indium gallium oxide (amorphous, 1 In per 5 Ga), O atom (bonded to 1 In and 2 Ga at 1.86 to 2.11 Å) (the lower in coupling of 2 such), quenched structure 4, no defects | LAK on r²SCAN geometries (remark: such values missed their lab check; a learned potential made the glass) | C_Q (e²qQ/h) of ¹⁷O: 3.84 MHz
the aqueous cleavage of the Mo-O bond of MoO2(OH)-OMoO2OH (a cluster model of MoO3) by HBr, 3 further explicit waters, etchant at 1 mol/L, its parts already together, a path on which the metal first binds the new group | PBE0-D3(BJ)/SMD//B3LYP-D4 (remark: this method missed its lab check; the vibrations don't confirm a saddle; includes the metal's uptake of water; the metal may hold too few waters; forms with a further bridge, which can be much lower, were left out) | Gibbs energy at 25 °C of the second transition state, where the molybdenum–oxygen bond breaks, referenced to infinitely separated reactants: 55.9 kJ mol⁻¹
Ge(111):H (1 H per top Ge), etch step (*Ge)2GeF2 + HCl(g) → (*Ge)GeClF2 + *GeH (HCl breaking the Ge-Ge back bond; once the site has reacted with 1 HF), simulation cell of 1.25 nm² | r²SCAN+rVV10 (remark: its k-points omit Γ, so the gap may be too wide) | slab HOMO energy vs. vacuum before the reaction step: -5.20 eV | energy of the lowest unoccupied state of the initial slab, referenced to vacuum: -3.65 eV
CaF$_{2}$ [Fm-3m], pair made of a hydrogen interstitial and a hydrogen interstitial, charge 0, D3d symmetry, local vibrational mode: the 3rd highest of 3, mainly a rattling of the whole H2 molecule | HSE06 at r²SCAN's lattice | harm. freq.: 601 cm⁻¹
F at the Σ9 (114)[1-10] symmetric tilt grain boundary in bcc W, interstitial occupancy, solute areal density of 4.69×10¹⁴ cm⁻² | PBEsol + Landauer transport (remark: the same calculation in r2SCAN missed its lab check on pure metals' clean boundaries; the solute changed the boundary's structure; may not be converged) | ΔRA relative to the clean boundary: 0.39 fΩ m² | specific resistance: 1.62 fΩ m² | mean electron reflectivity: 60.6 % | specific Landauer conductance (per unit area): 0.3742 ×10¹⁵ S/m²
W-N scission by OH⁻ at an oxidized W nitride surface (aqueous, cluster model WO$_{2}$(OH)-NHWO$_{2}$OH), 3 extra explicit H2O, [etchant] = 1 M, hydrolysis pathway | ωB97M-V/SMD//B3LYP-D4 (remark: this method missed its lab check; the metal has fewer neighbors than in many solids, so may react far more easily than its film; the metal may hold too few waters; ωB97M-V's barriers on metals are below measured ones; forms with a further bridge, which can be much lower, were left out) | gas-phase electronic component of the free-energy barrier at 25 °C: 2.5 kJ mol⁻¹ | contribution of implicit solvation to the free energy of activation at 25 °C: 20.2 kJ mol⁻¹ | ZPE contribution to ΔG‡ at 25 °C: -7.2 kJ mol⁻¹ | thermal enthalpy component of the free energy barrier at 25 °C: 0.0 kJ mol⁻¹ | -TΔS term in the Gibbs free energy barrier at 25 °C: -0.8 kJ mol⁻¹
4-layer GaSe with AbbA CaaC AbbA BccB stacking, stacking order: bottom → top, anions: uppercase | r²SCAN+rVV10 (remark: not checked against measurements) | change in average atomic-site electrostatic potential from layer 1 to layer 2 (numbered from the bottom up): 25.8 mV | interlayer electron transfer from layer 1 up to layer 2: -0.73 ×10¹² cm⁻² | change in average atomic-site electrostatic potential from layer 2 to layer 3 (numbered from the bottom up): -18.3 mV | interlayer electron transfer from layer 2 up to layer 3: 0.65 ×10¹² cm⁻² | change in average atomic-site electrostatic potential from layer 3 to layer 4 (numbered from the bottom up): -24.9 mV | interlayer electron transfer from layer 3 up to layer 4: 0.71 ×10¹² cm⁻²
near-interface W_Ga plus H in an a-SiO$_{2}$/a-InGaZnO$_{4}$ stack, within non-crystalline InGaZnO$_{4}$, 0.3 Å from interface no. 1 | DFT-HSE06 (remark: one site in one model; the passivant doesn't stay bonded at the defect) | integrated spin density in charge state +1: 1 μ_B | Hirshfeld spin population of the most spin-polarized atom, W, charge state +1: 0.83 μ_B
gaseous SnCl3(OSiMe3), name: trichloro(trimethylsiloxo)tin | G0W0@ωB97X-D3(BJ)//ωB97X-D3(BJ) (remark: not checked against measurements) | binding energy of the occupied level numbered 14 from the HOMO, degenerate sets counted once: 23.2 eV | binding energy of the occupied level numbered 15 from the HOMO, degenerate sets counted once: 25.2 eV | binding energy of the occupied level numbered 16 from the HOMO, degenerate sets counted once: 25.9 eV | binding energy of the occupied level numbered 17 from the HOMO, degenerate sets counted once: 30.0 eV
wurtzite-type Ga$_{0.67}$Sc$_{0.33}$N(0001) capacitor with Ta-terminated TaC(111) electrodes at zero bias, 8 cation layers thick, ordered alloy with zigzag minority-cation chains, rock-salt TaC strained to match the film, abrupt single-domain model, interface with the polarization pointing toward it | r²SCAN+rVV10 (remark: not checked against measurements) | areal density of Sc(film)–Ta(electrode) contacts: 10.6 per nm² | minimum d(Sc–Ta) across the interface (film Sc, electrode Ta): 3.12 Å | average Sc(film)–Ta(electrode) bond length: 3.14 Å
bare GaN(10-10) surface, ordered monolayer of the carboxylic acid C13H10O2 (R-COOH → RCOO* + H*, R = biphenyl-4-yl, H* on a surface anion), areal density 4.06 nm⁻², 2-molecule supercell | rev-vdW-DF2 (remark: this kind of calculation missed its lab check; such changes were mostly too negative) | Φ$_{coated}$ − Φ$_{uncoated}$ (step in E$_{vac}$ at zero band bending): -1.33 eV
amorphous In-Ga-Zn oxide (In:Ga:Zn = 2:1:3), H atom (of a hydroxyl; nearest O at 0.972 and 2.18 Å; its O has Zn at 2.07 Å (which has 4 O), In at 2.18 Å (6 O), In at 2.38 Å (5 O)) at interstitial H (charge -1; as a hydroxyl; nearest metals Zn at 2.5 Å, In at 2.5 Å, Zn at 2.5 Å, Zn at 2.6 Å and In at 2.7 Å) | HSE06 on r²SCAN geometries (remark: such values missed their lab check, which had only other elements; a learned potential made the glass; it may ionize in a larger cell; metals trap two of the electrons, and in HSE06 such forms are almost never as stable as charge +1) | ²H C_Q: 0.279 MHz | quadrupolar asymmetry: 0.02
AbbA BccB-to-AbbA CaaC sliding path of the S-In-In-Se-Se-In-In-S (bottom to top) In$_{2}$SSe bilayer of GaSe-type layers, stacking order: bottom → top, anions: uppercase | HSE06-D3(BJ) on r²SCAN+rVV10 geometries (remark: not checked against measurements) | change in the electrostatic potential rise from the vacuum below to the vacuum above: 11.5 mV | out-of-plane 2D switchable polarisation (magnitude of ΔP$_{z}$/2): 0.051 pC/m
amorphous In-Ga oxide (In:Ga = 2:1), In atom (bonded to 5 O; 2.72 Å from the defect) at an O vacancy (charge 0; the missing O was bonded to 4 In; nearest metals In at 1.8 Å, In at 2.1 Å, In at 2.3 Å, In at 2.7 Å and Ga at 3.7 Å) | LAK on r²SCAN geometries (remark: such values missed their lab check, which had only other elements; a learned potential made the glass) | C_Q(¹¹⁵In): -382 MHz
GaAl$_{3}$P$_{4}$ [P-43m], barium dopant on a gallium site, alloy with ordered site occupancies | DD-RSH-CAM (remark: this method missed its lab check on levels) | zero-phonon line (ZPL) for electron capture at q = 0: 1.37 eV | E$_{rel}$ (e⁻ capture at q = 0): 0.29 eV | ⟨ħω⟩ (e⁻ capture, initial q = 0): 26 meV | classical electron capture barrier ΔE$_{b}$ (initial charge 0): 1.00 eV | photoluminescence peak energy for radiative recombination of a conduction-band electron with the defect in charge state 0: 1.08 eV | 300 K emission peak width (FWHM) for capture of a CBM electron by the 0 charge state: 0.30 eV
cubic In$_{2}$O$_{3}$, bromine dopant on an oxygen site, charge +2, spin 1/2, about C1 symmetry, nucleus: In with 6 O at 2.11 to 2.27 Å, 2.27 Å from the atom with the most spin | PBEsol on HSE06 geometries (remark: the isotropic part lacks core polarization) | isotropic hyperfine coupling constant a$_{iso}$ for ¹¹⁵In: -58.7 MHz | axial component of the ¹¹⁵In hyperfine tensor, (A∥ − a$_{iso}$)/2: -1.83 MHz
bare cubic TaN(100), distorted, surface Ta atom (bonded to 5 N, and to N of the adsorbate; 0.6 Å below the adsorbate-free surface's top heavy atom; one of 2 alike) beside intact adsorbed SiH2(NEt2)2, coverage 0.65 per nm² | r²SCAN ΔSCF on r²SCAN+rVV10 geometries (remark: its lab check passed, but had no case like this; the thin slab distorts; the surface is metastable, as it has a lower form; the slab is probably too thin, so it may be 0.4 eV off) | Ta 4f7/2 CLS relative to the substrate component: -0.19 eV | initial-state Ta 4f7/2 chemical shift referenced to the substrate signal: -0.29 eV | screening component of the substrate-referenced tantalum 4f7/2 binding-energy shift: 0.10 eV
a free-standing (-111) film of 6 cation layers cut from monoclinic (P21/c) HfO2, with 2 H2O taken up on each face, doped with 1 Ti for Hf per 44 Å² cell, dopants in the outermost cation layer | LDA on r²SCAN+rVV10 geometries (remark: not checked against measurements; sensitive to the arrangement of H) | change in vacuum-level discontinuity on dopant incorporation (surface near the dopants minus remote surface): 0.14 eV
Ga$_{2}$O$_{3}$ in the amorphous phase, O atom (bonded to 3 Ga; 2.38 Å from the defect) at an O vacancy (charge 0; the missing O was bonded to 4 Ga; nearest metals Ga at 1.2 Å, Ga at 1.7 Å, Ga at 2.2 Å, Ga at 2.5 Å and Ga at 3.5 Å) | DFT-r2SCAN (remark: such values missed their lab check; a learned potential made the glass; the sign means little, as η is near 1) | C_Q (e²qQ/h) of ¹⁷O: 5.48 MHz | quadrupolar asymmetry: 0.94
InP, pair made of a beryllium dopant on an indium site and an oxygen dopant on a phosphorus site, charge +2, Cs symmetry, local vibrational mode: the 5th highest of 8 found about its light atoms | DFT-r2SCAN | fractional contribution of a nearby indium atom to the kinetic energy of the mode (lesser of 2 such contributions): 0.02
Si(100)-(2×1):H (one H per dimer atom), reaction Si-H* + Ga(NMe2)3 → Si-Ga(NMe2)2* + HNMe2 (ligand exchange on a hydrogen-ended surface), in-plane supercell area of 1.18 nm² | RPBE//r²SCAN+rVV10 (remark: not checked against measurements) | reactant adsorption energy (negative if bound): 0.51 eV | reaction energy with reactants and products at infinite separation: -0.20 eV | ΔE$_{rxn}$ from separated reactants to products still adsorbed on the surface: -0.17 eV | energy change on desorption of the product molecule (adsorbed → gas): -0.03 eV
amorphous In-Ga-Zn oxide (In:Ga:Zn = 2:1:2), Ga atom (bonded to 4 O; 3.86 Å from the defect) at interstitial H (charge -1; as a hydroxyl; nearest metals Ga at 2.3 Å, Zn at 2.4 Å, In at 2.9 Å, Zn at 3.1 Å and In at 3.3 Å) | LAK on r²SCAN geometries (remark: such values missed their lab check; a learned potential made the glass; the structure isn't a minimum in HSE06; metals trap two of the electrons, and in HSE06 such forms are almost never as stable as charge +1; includes a lasting rearrangement of the glass) | ⁷¹Ga quadrupole coupling C_Q (eQV_zz/h): -21.2 MHz
gaseous GeBr2I2, name: dibromodiiodogermane | G0W0@ωB97X-D3(BJ)//ωB97X-D3(BJ) | binding energy of the occupied level numbered 7 from the HOMO, degenerate sets counted once: 13.1 eV | binding energy of the occupied level numbered 8 from the HOMO, degenerate sets counted once: 13.4 eV | binding energy of the occupied level numbered 9 from the HOMO, degenerate sets counted once: 17.3 eV
gallium zinc oxide (amorphous, 1 Ga per 1 Zn), Ga atom (with a share of the trapped electrons; neighbours O at 1.88, 1.90 and 1.99 Å; nearest metal Zn at 2.34 Å; 4.6 Å from the defect) at interstitial H (charge -1; as a hydroxyl; nearest metals Zn at 2.5 Å, Zn at 2.6 Å, Zn at 3.0 Å, Ga at 3.0 Å and Zn at 3.2 Å) | DFT-r2SCAN (remark: such values missed their lab check; a learned potential made the glass; metals trap two of the electrons) | ⁷¹Ga quadrupole coupling C_Q (eQV_zz/h): -32.4 MHz | quadrupolar asymmetry: 0.52